Simulation summary

## Mg-Zr co-doped h-BN-like AlN (16.7% Mg, 16.7% Zr of cation sites), constrained to be planar, epitaxially strained to the (0001) plane of the wurtzite phase at +2% biaxial strain, single Al32Mg8Zr8N48 SQS
r2SCAN+rVV10 results
remark: not checked against measurements
lattice constant a: 3.308 Å
lattice constant c: 4.443 Å

## WN (Pm-3m), Ar trapped at a vacancy of W, Ar next to 3 W and 7 N, host N displaced off the lattice sites
PBEsol on rescaled r2SCAN geometries results
remark: not checked against measurements; the lowest interstitial has a host atom off its site, which may take a high barrier to reach; in the undisturbed crystal it would dissolve less, bind to vacancies much more strongly and perhaps move faster; the small cell strains the interstitial, raising its energy
binding energy of interstitial Ar to the vacancy (positive if they attract, without zero-point energy): 5.70 eV
binding energy of interstitial Ar to the vacancy (positive if they attract, with zero-point energy from r2SCAN): 5.70 eV

## amorphous In-Zn oxide (In:Zn = 5:1), In atom (bonded to 5 O; to 6 O without the defect; 2.20 Å from the defect) at an O vacancy (charge +2; the missing O was bonded to 3 In and 1 Zn; nearest metals In at 2.2 Å, In at 2.3 Å, Zn at 2.7 Å, In at 2.7 Å and In at 3.4 Å)
DFT (r2SCAN) results
remark: such values missed their lab check, which had only other elements; a learned potential made the glass
quadrupole coupling C_Q of ¹¹⁵In: -194 MHz
field-gradient asymmetry η: 0.59

## cubic Y2O3, Bi substituting for Y, defect charge -3, S = 1/2, Y position (6 × O, d_avg = 2.28 Å), ~C1 point symmetry
r2SCAN on HSE06 geometries results
remark: this charge is never the stable one
net spin on all the Bi atoms: 0.48 electrons
net spin on all the O atoms: 0.39 electrons
net spin on all the Y atoms: 0.12 electrons

## hydrogen-terminated germanium (110) with one Ge-H bond per top-layer atom, etch step (*Ge)(*GeH)Ge(OH)2 + H2O(g) + NH3(g) → (*Ge)Ge(OH)3 + *GeH2 + NH3(g) (H2O breaking the Ge-Ge chain bond, with NH3 as the proton's relay; once the site has reacted with 1 H2O), supercell cross-section 1.36 nm²
rev-vdW-DF2//r2SCAN+rVV10 results
remark: r2SCAN+rVV10 missed its lab check on barriers
activation barrier (from the adsorbed state): 1.58 eV
transition-state energy (relative to the separated reactants): 0.62 eV
reverse barrier (from the adsorbed products): 0.28 eV

## GaF3(01-12), fivefold site, reaction Ga* + 3 F* + 3 H2O(g) → Ga vacancy + Ga(OH)3(g) + 3 HF(g) at a top Ga atom (originally bonded to 5 F), 2.01 nm^2 surface supercell
RPBE//r2SCAN+rVV10 results
remark: r2SCAN+rVV10 missed its lab check on which materials etch
overall reaction energy per atom removed: 3.00 eV

## interstitial H in amorphous Sn-Zn oxide (Sn:Zn = 1:1), 155-atom sample no. 3
HISS + transition-state theory with r2SCAN prefactors results
remark: a learned potential made the glass; the activation energy is too high, to judge by measurements on In-Ga-Zn oxides
log10 of the defect's diffusivity in cm²/s (at 100 °C, Fermi level at the conduction band minimum, with trapping at charge -1): -19.0
log10 of the defect's diffusivity in cm²/s (at 200 °C, Fermi level at the conduction band minimum, with trapping at charge -1): -15.3
log10 of the defect's diffusivity in cm²/s (at 300 °C, Fermi level at the conduction band minimum, with trapping at charge -1): -12.8
log10 of the defect's diffusivity in cm²/s (at 400 °C, Fermi level at the conduction band minimum, with trapping at charge -1): -11.1

## amorphous Al2O3 with 7.2 OH per nm², band of the antisymmetric Al-O stretch of O bonded to three Al and Hf (mixed with the motion of the slab's own bonds; one mode per cell) at the reacting site after the step O-H* + HfCl4 → O-HfCl3* + HCl, 1.1 nm² cell
r2SCAN+rVV10 results
remark: not checked against measurements; one small patch, and a learned potential made the glass; other bonds also changed, which the equation doesn't show; the product may have lower forms
infrared intensity (per cell, field normal to the surface): 0.0 km/mol

## interstitial C at the MoSi2(110)/TaN(0001) coincidence interface (tetragonal MoSi2, N-terminated WC-type TaN), 1 solute per 0.71 nm², 4:9 surface unit cell match, twist angle 0.1°, TaN strain 2.8% and 2.5%
DFT-PBEsol results
remark: the same calculation in r2SCAN missed its lab check; an idealized interface, with no sites tried inside the TaN; the fracture surfaces are metastable
Rice-Wang change in the work of separation per solute atom (negative if embrittling) (solute on the TaN fracture surface): 0.78 eV

## NbN (No. 187), Sb substituting for Nb, chemical potentials bounded by the elemental phases or spontaneous vacancy formation, competing compounds not considered
DFT (r2SCAN) results
remark: not checked against measurements
solution energy (Nb-rich, Sb from bulk Sb): 5.79 eV
solution energy (N-rich, Sb from bulk Sb): 3.13 eV

## a single Bi adatom at a close-packed step of fcc Co(100)
transition-state theory on r2SCAN+rVV10 with RPBE's prefactor results
remark: this method missed its lab check on barriers; the prefactor is assumed, and may be tenfold off
rate per path of descending the step by exchange (25 °C): 0.056 s⁻¹
rate per path of descending the step by exchange (100 °C): 28 s⁻¹
rate per path of descending the step by exchange (250 °C): 32000 s⁻¹
rate per path of descending the step by exchange (400 °C): 1.6e+06 s⁻¹

## (100) surface of LiF, ligand transfer F* + Si(CH3)3(OCH3) → OCH3* + SiF(CH3)3, which hands OCH3 to a top Li atom (originally bonded to 5 F), 1.18 nm^2 surface supercell
rev-vdW-DF2//r2SCAN+rVV10 results
remark: r2SCAN+rVV10 missed its lab check on barriers; a lower path may exist; a surface atom is also pulled from its site
activation barrier (from the adsorbed state): 2.14 eV
transition-state energy (relative to the separated reactants): 1.70 eV
reverse barrier (from the adsorbed products): 0.22 eV

## near-interface B–H complex (B on the Si site) in Si4O5N2/Si(001), 7.7 Å deep in Si, measured from interface 1
HISS results
remark: one site in one model; one charge is only metastable; the same calculation in HSE06 missed its lab check
transition level above valence band of Si (0/-1): 1.65 eV

## macedonite (PbTiO3), P substituting for O, 2c site, 2-fold coordinated by titanium, average site–Ti distance 1.97 Å
DD-RSH-CAM results
remark: this method missed its lab check
highest stable charge: 7 e
lowest stable charge: -1 e

## H monomer on Mg(0001)
DFT-PBEsol results
remark: not checked against measurements
adsorption energy from the free atom (negative if bound): -2.424 eV

## Hf0.75Zr0.25O2 with the monoclinic P21/c structure, Ba acceptors on 6.25% of the cation sublattice, O-site vacancies (3.12%) providing charge compensation, fully relaxed Hf23Zr7Ba2O62 supercell, one special quasi-random structure
DFT (r2SCAN) results
remark: not checked against measurements
shortest edge of the pseudocubic cell: 5.111 Å
middle edge of the pseudocubic cell: 5.259 Å
longest edge of the pseudocubic cell: 5.311 Å